First-principles data

Crystal	Symmetry	System	Method	Result
Pt2NiCuAl6	No. 8	Zn_Pt (next to 8 Al, 2 Cu and 1 Pt), 1 out of 6	hybrid DFT (HSE06)	density of states within about 0.4 eV of the Fermi energy 0.165 states/eV per atom
Ru5Rh	No. 12	(1 0 0) facet, 12.3 Å thick	DFT (PBEsol)	WF 5.19 eV